K$_2$NaCuGeSi$_3$ (space group Pmn2$_1$) by r²SCAN -> mass per unit volume 2.49 g/cm³, E$_{compound}$ − E$_{competing}$ phases 44 meV per atom, crystal binding energy relative to isolated atoms 3.18 eV per atom